First-principles data

When PdCu [Pm-3m, cubic] (under [111] uniaxial tensile stress) is calculated with r²SCAN (remark: past the first instability in r2SCAN), the shortest Cu-Pd distance (among the unstrained crystal's neighbours, at the highest stress) is 2.54 Å, the longest Cu-Pd distance (among the unstrained crystal's neighbours, at the highest stress) is 3.10 Å, the shortest Cu-Cu distance (among the unstrained crystal's neighbours, at the highest stress) is 3.1 Å, the longest Cu-Cu distance (among the unstrained crystal's neighbours, at the highest stress) is 3.10 Å, the shortest Pd-Pd distance (among the unstrained crystal's neighbours, at the highest stress) is 3.1 Å and the longest Pd-Pd distance (among the unstrained crystal's neighbours, at the highest stress) is 3.10 Å.